Simulation summary

HSE06 gives cubic magnesium hexafluorotitanate (Fm-3m, no. 225) (at the lattice parameters of MgZrF₆) a theoretical VBM–CBM gap of 6.6 eV.
HISS predicts that monoclinic Hg₃CdO₄ (Pm, no. 6) has a theoretical VBM–CBM gap of 1.7 eV.
PBEsol predicts that tetragonal Bi₂SmO₄Br (P4/mmm, no. 123) has a lowest ω_opt(Γ) (< 0 if imaginary) of 55.36 cm-1.
PBEsol predicts that monoclinic Rh₂CoY₂Ge (C2/m, no. 12) has a density of states within about 0.4 eV of the Fermi energy of 0.751 states/eV per atom, an isotropic shear modulus μ (Hill approximation) of 55.09 GPa, a modulus of elasticity (Hill average) of 147.1 GPa, a max. Γ phonon freq. (computed cell) of 293.7 cm-1, a ΔE_mix vs. R-3m Y₂Rh₃Ge and R-3m Y₂Co₃Ge of -0.874 meV atom⁻¹ and a Poisson's ratio νH in the Hill approximation of 0.335.